First-principles data

[r2SCAN+D4] PI3·H2O (Cm): net magnetic moment = 0.00 μB/atom
[DFT-r2SCAN] NiMnSe2 (P-3m1): net magnetic moment = 0.75 μB/atom
[DFT-r2SCAN] CaFe2PdO6 (C2/c): net magnetic moment = 0.00 μB/atom
[DFT-r2SCAN] Ce3NpO8 (R-3m) (remark: the magnetic order is undecided): net magnetic moment = 0.25 μB/atom